Computed values

- Nb on Ta's site in amorphous Ir45Ta55, mean over sites: DFT-r2SCAN (remark: a learned potential made the glass) Bader charge of Nb 0.77 e, Bader volume of Nb 13.8 Å³, magnetic moment of Nb 0 μB, distance from Nb to its nearest atom 2.64 Å
- Ru2Al3 (space group I4/mmm), Nb on Ru's site: DFT-r2SCAN Bader charge of Nb 0.46 e, magnetic moment of Nb 0 μB, relaxation volume 8.5 Å³, shortest Nb-Ru distance 2.49 Å, shortest Nb-Al distance 2.72 Å
- excess Nb atom in non-crystalline Ru50Ti50, largest interstitial voids as initial sites, relaxed, arithmetic mean over sites: DFT-r2SCAN (remark: a learned potential made the glass) Bader charge of Nb (at the easiest hop's saddle) 0.70 e, Bader volume of Nb (at the easiest hop's saddle) 16.0 Å³, magnetic moment of Nb (at the easiest hop's saddle) 0 μB, distance from Nb to its nearest atom (at the easiest hop's saddle) 2.46 Å
- excess Nb atom in non-crystalline Cu50Ta50, largest interstitial voids as initial sites, relaxed, arithmetic mean over sites: DFT-r2SCAN (remark: a learned potential made the glass) Bader charge of Nb (at rest) 0.50 e, Bader volume of Nb (at rest) 15.8 Å³, magnetic moment of Nb (at rest) 0 μB, distance from Nb to its nearest atom (at rest) 2.56 Å